## (10$\bar{1}$0)-oriented β-Si$_{3}$N$_{4}$ whose initially bare surface has lost 2 N and gained 3 O at each of 4.5 sites per nm², 1.32 nm² cell
r2SCAN+rVV10 results
remark: a rebuilt layer, which a real surface needn't reach; from a provisional projection; the slab may be too thin
ICOHP_avg(O–Si) for introduced O bound to 2 Si (the highest of them more than 0.6 Å above that O): -8.92 eV
average O-Si bond order (ICOBI) for added O bonded to 2 Si (at least one of them more than 0.6 Å above the O): 0.74